First-principles data

compound, symmetry, case, method, result
Mg3Cd2HgSe6, P3m1, -, SG4, mean electron effective mass 0.09 m_e
Na4SrCS, P-6m2, -, r2SCAN, volume 23 Å³/atom
Mg₃Pb₃Cu₄In₄, "C2/m, No. 12", "C2/m-ordered, unlike-pair fraction 75%", r2SCAN, density of states within about 0.4 eV of the Fermi level 0.334 states/eV per atom
Cs2TaBr6, Fm-3m, -, r2SCAN, formation energy -1.7 eV/atom